Computed values

formula & symmetry & system & method & remark & result \\
\hline
Ta(CH$_3$O)$_3$ on Al-terminated Al$_3$Ta(110) with 10.8 O atoms per nm² preadsorbed & - & lateral cell area: 1.4 nm² & rev-vdW-DF2 & this method missed its lab check on clean surfaces; the surface itself rearranges; the layer rearranges into a lower form than its reference & E$_f$ (vs. Ta(s), CH$_4$(g), H$_2$O(g), H$_2$(g)) -1.90 eV; adsorption energy relative to that on the clean surface (positive = destabilized) -1.59 eV \\
clean InAs(110) surface & - & Hf atom (in Cl3Hf; bonded to 3 Cl, and to As of the surface) of the adsorbed product of the step HfCl4 → HfCl3* + Cl*, at a coverage of 0.64/nm² & r2SCAN ΔSCF on r2SCAN+rVV10 geometries & not checked against measurements; the product may have lower forms; less sure for a transition metal in a compound & initial-state Hf 4f7/2 chemical shift referenced to Hf bonded to 4 Cl atoms in the free HfCl$_4$ molecule -0.01 eV \\
wurtzite AlN & P63mc & Hf on Al's site next to interstitial N, charge 0, atom: Al with 5 N at 1.90 to 1.93 Å, 1.9 Å from the defect & r2SCAN & - & ground-state Bader charge of Al 2.43 e; change in Al Bader charge relative to the perfect crystal 0.03 e \\
WSi$_2$ & I4/mmm, tetragonal & C bound to the Si vacancy & r2SCAN & not checked against measurements & log10 of the vacancy concentration per host atom required to trap 50% of the C at 100 °C -40.0; log10 of the vacancy concentration per host atom required to trap 50% of the C at 400 °C -22.2; log10 of the vacancy concentration per host atom required to trap 50% of the C at 800 °C -14.0 \\
near-interface V_O–H defect in the m-HfO$_2$(001)/a-SiO$_2$ stack & - & at a depth of 5.9 Å in monoclinic HfO$_2$ from interface 1 & HSE06 & one site in one model & total spin moment in charge state 0 1 Bohr magnetons; distance from the H atom to its nearest bonded neighbor, Hf, in the 0 charge state 2.096 angstrom; atomic charge of H in the intrinsic atomic orbital basis, charge state 0 -0.32 e; largest Hirshfeld atomic magnetic moment, on Hf, in charge state 0 0.39 Bohr magnetons \\
SiH$_3$ on Si-terminated Mo$_3$Si(110) with 4.4 Cl atoms per nm² preadsorbed & - & lateral cell area: 1.35 nm² & rev-vdW-DF2 & - & shortest silicon-silicon bond from adsorbate to surface 2.33 angstrom; minimum bond length from adsorbed-species silicon to surface molybdenum 2.48 angstrom; minimum bond length from adsorbed-species hydrogen to surface molybdenum 1.78 angstrom; d$_{max}$(Si-H) within the adsorbate 1.85 angstrom \\
reaction of SiH(OH)$_2$-SiH$_3$ (a silicon cluster model) with H$_3$O⁺ in water that hydrolyzes the Si–Si bond & - & extra explicit waters: 3, etchant: 1 M, mechanism: associative, path: alternative to the lowest found & ωB97M-V/C-PCM//B3LYP-D4 & this method missed its lab check; probably too high, as the hydronium must stay beside the bond & Gibbs free energy barrier at 25 °C (largest rise from the reactants or any preceding minimum) 172.6 kJ mol⁻¹ \\
GaAs & - & Mg$_{Ga}$–As$_{Ga}$ center, lowest-energy structure taken separately for each charge & DD-r2SCAN & - & P$_{min}$ (q = 0), lowest principal value of the elastic dipole tensor P$_{ij}$ (P > 0 for expansion) 4.9 eV; second-largest principal component of the elastic dipole tensor for charge state 0 (positive if the defect expands the lattice) 7.2 eV; P$_1$ in the 0 charge state (elastic dipole principal values ordered P$_1$ ≥ P$_2$ ≥ P$_3$, positive for dilatation of the crystal) 8.0 eV \\
bare Co(0001) & - & ordered monolayer of the alcohol C10H5F17O (R-OH → RO* + ½ H2, R = 1H,1H,2H,2H-perfluorodecyl), 2.72 molecules per nm², 1 per cell & optB88-vdW on rev-vdW-DF2 geometries & not checked against measurements & average reaction energy per adsorbate (uncoated surface and gas as reference, negative = favourable) -1.84 eV \\
sapphire (Al$_2$O$_3$) & - & point defect C$_{Al}$, neutral defect with 1 unpaired electron, carbon relaxed off-center & r2SCAN + T-matrix & not checked against measurements; leaves out scattering by the defect's spin or reorientation & lowest resonance frequency in phonon scattering from the phase shifts, including broad resonances 8.7 THz \\
rhombohedral perovskite AlLaO$_3$ & - & point defect Mn$_{Al}$, net magnetization 4 μB (q = 0), 5 μB (q = -1) & DD-r2SCAN & - & (-/0) level relative to the valence band maximum 3.89 eV; (-/0) level's depth below the conduction band minimum 2.36 eV \\
Ge(100)-(2×1), with one H on each dimer atom & - & etch step (*Ge)2(*GeH)GeCl + HCl(g) → (*Ge)2GeCl2 + *GeH2 (HCl breaking the Ge-Ge dimer bond), 1.28 nm² cell & rev-vdW-DF2//r2SCAN+rVV10 & r2SCAN+rVV10 missed its lab check on barriers & E(TS) − E(adsorbed reactants) 1.38 eV; transition-state energy relative to the separated reactants 1.09 eV; activation energy of the reverse reaction 1.17 eV \\
bixbyite In2O3 & Ia-3 & Al on In's site next to N on O's site, charge 0, spin 1/2, on the In site with 6 O at a mean 2.18 Å, about C1 symmetry, nucleus: O with 1 Al at 2.01 Å and 3 In at 2.21 to 2.26 Å, 2.68 Å from the atom with the most spin & HSE06 & - & site-projected net spin of p character (PAW sphere) 0.057 electrons \\
Pd2Si & P-62m & Ir on Si's site, the lowest of the inequivalent sites, rich limits set by the pure elements or spontaneous vacancies, ignoring other compounds & PBEsol on r2SCAN geometries & not checked against measurements & dissolution energy of Ir from bulk Ir (Pd-rich) 1.38 eV; dissolution energy of Ir from bulk Ir (Si-rich) 3.67 eV \\
amorphous indium-zinc oxide (1:5 In:Zn) & - & Zn atom (neighbours O at 1.87 and 1.98 Å; H at 1.75 Å; nearest metal Zn at 2.47 Å; 1.65 Å from the defect) at an O vacancy holding one H (charge 0; as H on metal; the missing O was bonded to 1 In and 3 Zn; nearest metals Zn at 1.7 Å, Zn at 2.0 Å, Zn at 2.2 Å, In at 2.7 Å and Zn at 3.2 Å) & HSE06 on r2SCAN geometries & a learned potential made the glass & integrated s spin density within the atom's PAW sphere 0.032 electrons; spin-up minus spin-down p occupancy of the atom's PAW sphere 0.060 electrons; local d spin magnetization in the PAW sphere 0.016 electrons \\
In-Ga-Zn oxide (amorphous, 1:2:1 metal atomic ratio) & - & O atom (bonded to 1 In, 1 Ga and 2 Zn at 1.93 to 2.07 Å), undefected host, quenched structure no. 8 & r2SCAN with semicore states & such values missed their lab check; a learned potential made the glass & ¹⁷O quadrupole coupling constant (C_Q) 2.81 MHz \\
amorphous InGaZnO$_4$ (a-InGaZnO$_4$) & - & O atom (neighbours Ga at 1.79 Å (which has 3 O), Zn at 1.93 Å (4 O), Zn at 2.08 Å (3 O); 2.2 Å from the defect) at an O vacancy holding one H (charge 0; as H on metal; the missing O was bonded to 2 Ga and 2 Zn; nearest metals Zn at 1.7 Å, Zn at 2.0 Å, Ga at 2.2 Å, Ga at 2.4 Å and Zn at 3.4 Å) & LAK on r2SCAN geometries & not checked against measurements; a learned potential made the glass; this form is never the stable one in HSE06 & ¹⁷O a$_{iso}$ -41.5 MHz; ¹⁷O hyperfine principal value (smallest in magnitude) -26.2 MHz; intermediate-magnitude ¹⁷O A-tensor principal component -26.6 MHz; ¹⁷O HFC tensor principal value of greatest magnitude -71.6 MHz \\
rutile GeO$_2$ & - & point defect C$_{O}$, 1 × 10²⁰ cm⁻³ defects in the -1 charge state, 1 unpaired electron each, excluding scattering by free carriers & PBEsol (partly with r2SCAN force constants) + T-matrix and Boltzmann transport & the same calculation in r2SCAN missed its lab check on dopants that give free carriers; the defect's scattering is probably a little low; leaves out scattering by the defect's spin or reorientation & mean phonon scattering rate at 1.5 THz due solely to defect-induced IFC changes 0.13 ns⁻¹; mean phonon scattering rate at 2 THz due solely to defect-induced IFC changes 0.37 ns⁻¹; mean phonon scattering rate at 3 THz due solely to defect-induced IFC changes 2.2 ns⁻¹; mean phonon scattering rate at 4 THz due solely to defect-induced IFC changes 17 ns⁻¹; mean phonon scattering rate at 6 THz due solely to defect-induced IFC changes 44 ns⁻¹; mean phonon scattering rate at 8 THz due solely to defect-induced IFC changes 39 ns⁻¹ \\
a shorted capacitor of wurtzite Al0.67Sc0.33N (0001) on Pt(111) and under Pd(111) & - & 8 cation planes thick, ordered alloy with zigzag chains of the rarer cation, fcc Pt and fcc Pd strained to fit the film, abrupt single-domain model, at the top electrode & spin-polarized r2SCAN+rVV10 on geometries relaxed without spin & the same calculation in r2SCAN+rVV10 missed its lab check; includes any change in the interface's bonding & change in electron barrier height on polarisation reversal (pointing away from the electrode minus towards it) 0.27 eV \\
bare monoclinic HfO2(-111) & - & ordered monolayer of the thiol C6HF5S (R-SH → RS* + H*, R = pentafluorophenyl, H* on a surface anion), 3.44 molecules per nm², 3 per cell & rev-vdW-DF2 & protons moved, so the layer isn't quite the equation's product & average number of bonds formed with the substrate 2 per molecule \\
single Mo adatom on monolayer h-BN under 3% of biaxial tension & - & - & transition-state theory on r2SCAN+rVV10 & this method missed its lab check on barriers; a barrier under about 0.01 eV isn't resolved; the prefactor is assumed, and may be tenfold off; only a scale, as the barrier is under 3 kT & per-path rate constant for hopping in the lowest-barrier direction at 25 °C 5.7e+12 s⁻¹; per-path rate constant for hopping in the lowest-barrier direction at 100 °C 7.3e+12 s⁻¹; per-path rate constant for hopping in the lowest-barrier direction at 250 °C 1e+13 s⁻¹; per-path rate constant for hopping in the lowest-barrier direction at 400 °C 1.4e+13 s⁻¹ \\
cubic Y$_2$O$_3$ & - & Zr$_{Y}$–F$_{O}$ center, lowest-energy structure taken separately for each charge & r2SCAN & not checked against measurements & ΔV$_{rel}$ (q = +1, E$_F$ = E$_V$) -2.4 Å^3; relaxation volume in charge state +1 with the Fermi level at the conduction band minimum 1.9 Å^3 \\
α-cristobalite SiO2(101) with 4.9 single silanols per nm² & - & band of the bend of OH bonded to Hf and Si (mixed with the Si-O stretch of O bonded to Hf and Si; one mode per cell) at the reacting site after the step O-HfCl2(OH)* + H2O → O-HfCl(OH)2* + HCl (earlier: HfCl4 binds at O-H and loses Cl as HCl, then H2O replaces the grafted group's Cl with OH, releasing HCl), 1.6 nm² cell & rev-vdW-DF2 & not checked against measurements; the product may have lower forms & integrated IR absorption intensity per cell, polarised along the surface normal 270 km/mol \\
amorphous In-Zn oxide (In:Zn = 2:1) & - & Zn atom (bonded to 4 O; 3.65 Å from the defect) at an O vacancy holding one H (charge +1; as H on metal; the missing O was bonded to 3 In; nearest metals In at 1.7 Å, In at 2.0 Å, In at 3.3 Å, Zn at 3.5 Å and In at 3.6 Å) & r2SCAN & not checked against measurements; a learned potential made the glass; includes a lasting rearrangement of the glass; without the cell's charged background, about 0.2 eV higher per unit of positive charge; with the core hole its sign may differ & Zn 1s binding energy shift without final-state effects, relative to the Zn average in the defect-free film -0.10 eV; initial-state ΔBE(Zn 1s) vs. the same atom without the defect -0.07 eV \\